DFT results

Formula & Space group & System & Method & Remark & Result \\
\hline
amorphous phase of In-Ga-Zn-O with 2:1:1 cation stoichiometry & - & Zn atom (bonded to 4 O; 3.14 Å from the defect) at interstitial H (charge -1; as a hydroxyl; nearest metals In at 2.6 Å, Zn at 2.6 Å, In at 2.6 Å, In at 2.6 Å and Zn at 2.7 Å) & DFT (r2SCAN) & not checked against measurements; a learned potential made the glass; it may ionize in a larger cell; metals trap two of the electrons, and in HSE06 such forms are almost never as stable as charge +1; without the cell's charged background, about 0.2 eV higher per unit of positive charge; with the core hole its sign may differ & initial-state Zn 1s core-level binding energy shift relative to the Zn average in the defect-free film 0.26 eV; initial-state Zn 1s core-level shift (CLS) from the same atom's binding energy in the pristine structure 0.10 eV \\
[Cu(C$_2$H$_7$NO)(OH)(H$_2$O)$_2$]+ in water & - & square pyramidal, doublet, ligand bound by 1 alcohol OH and 1 amine N, protonated at coordinated alcohol O; ligand, in any protonation state: ethanolamine & B3LYP-D4/C-PCM with 12 explicit outer waters & - & ⟨r(Cu–N_amine)⟩ 2.022 Å; mean bond length from Cu to the ligand's alcohol OH 2.042 Å; mean bond length ⟨Cu–OH⟩ 1.925 Å; average Cu–O$_w$ bond distance 2.221 Å; number of hydrogen bonds donated to outer-sphere water molecules 6; number of hydrogen bonds accepted from outer-sphere water molecules 4 \\
isolated neutral As–Mo atom pair & - & lowest-energy electronic state found & scalar-relativistic r²SCAN & - & ε$_{HOMO}$(R = 0.3 Å) -3.87 eV; ε$_{HOMO}$(R = 0.35 Å) -4.18 eV; ε$_{HOMO}$(R = 0.4 Å) -4.44 eV; ε$_{HOMO}$(R = 0.45 Å) -5.33 eV; ε$_{HOMO}$(R = 0.5 Å) -3.55 eV; ε$_{HOMO}$(R = 0.6 Å) -3.62 eV \\
C & #227 & stretched along [100] with all other stress components relaxed to a constant 4 GPa hydrostatic pressure, stress and strain in excess of their hydrostatic values & RPBE & - & Cauchy stress at 30% tensile strain 195.9 GPa \\
adsorbed C$_2$H$_6$ on hydroxylated hexagonal-phase La$_2$O$_3$(0001) with a hydroxyl density of 10.0 OH nm⁻² & - & molecular adsorbate, areal density 0.83 nm⁻² & rev-vdW-DF2//r²SCAN+rVV10 & not checked against measurements; one of several forms of this termination; the surface is metastable, as it has a lower form & adsorption energy, defined as E(adsorbate/surface) − E(surface) − E(free adsorbate) -0.25 eV \\
fluorinated (111) facet of bixbyite In$_2$O$_3$ carrying 3.4 F per square nanometre & - & reaction In* + 3 F* + NH3(g) → In vacancy + InF3(NH3)(g) at a top In atom (originally bonded to 3 O and 3 F), 1.78 nm² surface cell & r²SCAN+rVV10 & not checked against measurements & overall reaction energy per removed atom 5.09 eV \\
amorphous phase of In-Ga-Zn-O with 2:1:3 cation stoichiometry & - & O atom (bonded to 2 In and 2 Zn; 3.85 Å from the defect) at interstitial H (charge -1; as a hydroxyl; nearest metals Zn at 2.5 Å, Zn at 2.5 Å, Zn at 2.6 Å, In at 2.7 Å and In at 2.7 Å) & DFT (r2SCAN) & not checked against measurements; a learned potential made the glass; metals trap two of the electrons, and in HSE06 such forms are almost never as stable as charge +1; includes a lasting rearrangement of the glass; without the cell's charged background, about 0.2 eV higher per unit of positive charge; with the core hole its sign may differ & initial-state O 1s core-level binding energy shift relative to the O average in the defect-free film 0.07 eV; initial-state O 1s core-level shift (CLS) from the same atom's binding energy in the pristine structure -0.01 eV \\
hydroxylated monoclinic ZrO2(-111), with 4.5 bridging OH per nm² & - & reaction O-H* + HfCp(OMe)3 → O-Hf(OMe)3* + CpH (HfCp(OMe)3 = (cyclopentadienyl)trimethoxohafnium), 1.33 nm² cell, gas at 10 Pa & transition-state theory on optB88-vdW//r²SCAN+rVV10 & r2SCAN+rVV10 missed its lab check on sticking probabilities; includes a rearrangement of the surface & log10(r$_{net}$ / s⁻¹) per site at 150 °C, competing reactions neglected 4.1; log10(r$_{net}$ / s⁻¹) per site at 250 °C, competing reactions neglected 4.1; log10(r$_{net}$ / s⁻¹) per site at 350 °C, competing reactions neglected 4.1; log10(r$_{net}$ / s⁻¹) per site at 450 °C, competing reactions neglected 4.0 \\
low-density amorphous InGaZnO$_4$ (4.75 g/cm³) & - & O atom (bonded to 2 In, 1 Ga and 1 Zn at 1.90 to 2.31 Å), undefected host, quenched structure no. 4 & LAK on r²SCAN geometries & such values missed their lab check; a learned potential made the glass & C_Q (e²qQ/h) of ¹⁷O 2.64 MHz \\
substoichiometric polar Pca2_1 ZrO$_2$ with uncompensated oxygen vacancies occupying 3.12% of the O sublattice & - & (001)-oriented film, 0% biaxial strain, Zr$_{32}$O$_{62}$ supercell & DFT (PBEsol) & not checked against measurements & a lattice parameter 5.254 Å; lattice parameter b 5.052 Å; cell length c 5.049 Å \\
gas-phase MoOF$_4$ + BH$_3$ ligand-exchange product complex before dissociation into MoH(O)F$_3$ and BH$_2$F & - & 2S+1 = 1 & ωB97M-V//ωB97X-D3(BJ) & not checked against measurements & enthalpy at 298 K with respect to the infinitely separated reactants -51.4 kJ mol⁻¹ \\
gas-phase dissociative ionization e⁻ + TiCpH → TiH⁺ + Cp + 2 e⁻ & - & - & PBE0-D3(BJ)//ωB97X-D3(BJ) & not checked against measurements & 0 K thermochemical threshold energy 10.96 eV \\
gas-phase reaction V(NtBu)(NEtMe)3 → V(NtBu)(NEtMe)2 + NEtMe & - & - & a collision-limit estimate on ωB97M-V//PBE0-D3(BJ) & not checked against measurements & upper bound on log10(k∞/s⁻¹) at 200 °C -8.6; upper bound on log10(k∞/s⁻¹) at 300 °C -3.4; upper bound on log10(k∞/s⁻¹) at 400 °C 0.2 \\
hydrogenated amorphous silicon nitride (SiN:H) with 20% H (modelled as Si44N62H26) & - & reaction Si-N + H2S → Si-SH + H-N of one molecule with one Si-N bond, mean over 3 typical bonds & r²SCAN on r²SCAN+rVV10 geometries & barely checked against measurements; the glass is a bond-switching model; probably about 0.2 eV too low, to judge by coupled cluster on molecules; many such bonds gave no path; at some sites the attacked bond doesn't fully break; at some sites a higher saddle may lie on the way & E$_a$ (from the molecule's lowest state next to the bond) 2.09 eV \\
amorphous phase of In-Ga-Zn-O with 1:2:1 cation stoichiometry & - & O atom (neighbours Ga at 1.91 Å (which has 4 O), Zn at 1.97 Å (5 O), Zn at 2.05 Å (4 O), Zn at 2.10 Å (4 O)), pristine structure from quench run 2, 1 eV line broadening, absolute energy scale set by the measured peak of ZnO & LAK with a full core hole on r²SCAN geometries & such values missed their lab check; a learned potential made the glass & X-ray absorption onset E$_{onset}$ at the O K edge (0.25 Mb criterion) 532.50 eV; spectral centroid E$_c$ of the oxygen K-edge absorption in the range 528 to 548 eV 538.54 eV; oxygen K-edge absorption peak energy (1st of 3 peaks) 534.8 eV; hν at the 2nd of 3 O K-edge absorption maxima 537.7 eV; O K-edge XANES peak position (peak 3 of 3) 545.1 eV \\
Ti impurity at a Σ19 [1-10](331) symmetric tilt GB in fcc Cu & - & substitutional at a Cu site 3.3 Å from the GB plane, one solute per 1.11 nm² & DFT (r2SCAN) & this method missed its lab check & energy change on moving the solute from a substitutional site in bulk Cu to the segregation site -0.04 eV \\
Al(CH$_2$CHCH$_2$)_ads → Al_ads + CH$_2$CHCH$_2$_ads on Al/Ni-terminated NiAl(110) & - & - & RPBE//rev-vdW-DF2 & the saddle has no imaginary mode on a rigid slab & activation energy from the adsorbed reactant 1.67 eV \\
amorphous phase of In-Ga-Zn-O with 3:1:2 cation stoichiometry & - & O atom (bonded to 3 In and 1 Zn; 3.58 Å from the defect) at an O vacancy holding one H (charge -1; as H on metal; the missing O was bonded to 3 In and 1 Zn; nearest metals Zn at 1.7 Å, In at 2.1 Å, In at 2.4 Å, In at 2.5 Å and In at 3.5 Å) & DFT (r2SCAN) & such values missed their lab check; a learned potential made the glass; it may ionize in a larger cell; metals trap two of the electrons, and in HSE06 such forms are almost never as stable as charge +1; the sign means little, as η is near 1 & C_Q (e²qQ/h) of ¹⁷O -1.19 MHz; asymmetry parameter of the nuclear quadrupole interaction 0.99 \\
Cu solute at the Σ9(114)[1-10] STGB in fcc Rh & - & substituting for Rh on the boundary plane, one solute atom per 1.23 nm² & DFT (r2SCAN) & this method missed its lab check & energy change on moving the solute from a substitutional site in bulk Rh to the segregation site -0.23 eV \\
O vacancy capturing one H in amorphous Ga-Zn-O (Ga:Zn = 2:1) & - & q = 0, H–Ga = 1.63 Å, H–Zn = 1.74 Å, nearest O at 2.62 Å from H & DFT (r2SCAN) & a learned potential made the glass & Bader charge of the hydrogen atom -0.42 e \\
3C-SiC & - & chromium at the carbon position, +1 charge state with 3 unpaired electrons, Cr displaced to an interstitial-like position next to a vacancy & HSE06 (partly with r²SCAN force constants) + T-matrix & not checked against measurements; the defect's scattering is probably a little low; a weak resonance can come from the cell's size; leaves out scattering by the defect's spin or reorientation & resonance frequency for phonon scattering 4.2 THz \\
initially bare β-Si3N4(10-10), after replacing 4.5 N per nm² by 3 Cl each & - & 1.32 nm² cell & HSE06//r²SCAN+rVV10 & a rebuilt layer, which a real surface needn't reach & valence-band maximum (VBM) of the upper half-slab on the absolute vacuum scale -7.96 eV; LUMO energy of the top half of the slab with respect to the vacuum level -2.23 eV \\
Ba-substituted m-phase HfO$_2$ (P21/c) with a Ba cation fraction of 3.12% and a compensating O-vacancy fraction of 1.56% & - & -1% biaxial strain relative to the polar phase's (111) plane, lowest-energy orientation for this phase, one Hf$_{31}$BaO$_{63}$ SQS cell & r²SCAN+rVV10 & - & average transverse effective charge Z*$_T$ of Ba 2.90 e; average transverse effective charge Z*$_T$ of Hf 5.16 e; average transverse effective charge Z*$_T$ of O -2.58 e \\
molybdenite (MoS$_2$) & #194 & zinc interstitial, chemical potentials referenced to the elemental phases & hybrid DFT (HSE06) & a lower state may be missing; not checked against measurements & defect formation energy E^f for a mid-gap Fermi level 1.60 eV; ground-state defect charge for E$_F$ − E$_V$ = E$_g$/2 1 e; formation energy at the VBM for charge state +2 0.30 eV; formation energy at the VBM for charge state +1 0.88 eV; formation energy at the VBM for charge state 0 1.78 eV \\